Au5InGe [P4/mmm]
functional: DFT-r2SCAN
resistivity times mean free path along worst axis: 12.8 ×10⁻¹⁶ Ω m²

intermetallic La$_{3}$Ag$_{2}$Al [P$\bar{3}$m1]
functional: DFT-r2SCAN
formation energy: -0.30 eV/atom

Sc$_{6}$SbSe$_{5}$ [C2/m]
functional: DFT-r2SCAN
interband ε2 (3 eV): 6.8
interband ε2 (5 eV): 7.4

C$_{2}$H$_{8}$Br$_{2}$N$_{2}$Zn [Ima2]
functional: DFT-HSE06
theoretical band gap: 5.55 eV

barium palladium arsenide Ba$_{8}$Pd$_{2}$As [P$\bar{1}$]
functional: r2SCAN+rVV10
volume: 43.6 Å³/atom

yttrium protactinium oxide Y$_{6}$PaO$_{12}$ [R$\bar{3}$]
functional: DFT-r2SCAN
field gradient Vzz (Y): -6.37 ×10²¹ V/m²
field gradient's asymmetry (Y): 0.63

ordered ScSe$_{0.25}$S$_{0.75}$ [Pm$\bar{3}$m]
functional: DFT-r2SCAN
electrons per atom (filled shells, Sc 3d): 2.0
band centre from the Fermi level (filled shells, Sc 3d): -3.55 eV
electrons per atom (filled shells, Se 4p): 4.7
band centre from the Fermi level (filled shells, Se 4p): -5.61 eV
electrons per atom (filled shells, S 3p): 4.8
band centre from the Fermi level (filled shells, S 3p): -5.61 eV

zirconium copper arsenide Zr$_{2}$CuAs [Amm2]
functional: DFT-r2SCAN
electrons per atom (filled shells, As 4p): 3.9
band centre from the Fermi level (filled shells, As 4p): -4.25 eV

intermetallic ScInGa$_{2}$ [P4/mmm]
functional: DFT-r2SCAN
plasma frequency: 6.31 eV
rms Fermi velocity: 8.67 ×10⁵ m/s
resistivity times mean free path: 11.7 ×10⁻¹⁶ Ω m²
lowest plasma frequency: 5.96 eV
highest plasma frequency: 6.96 eV
resistivity times mean free path along best axis: 9.76 ×10⁻¹⁶ Ω m²

AgZn4Ga [F-43m]
functional: DFT-r2SCAN
theoretical band gap: 0.00 eV

barium mercury antimonide BaHg$_{3}$Sb [I4mm]
functional: r2SCAN+rVV10
absorption of a small sphere in water (400 to 700 nm): 15 μm²/μm³
absorption of a small sphere in water (700 to 1350 nm): 5.4 μm²/μm³

barium chromium hydride Ba$_{3}$Cr$_{2}$H$_{12}$ [P$\bar{3}$m1]
functional: DFT-HSE06
theoretical least direct gap: 4.43 eV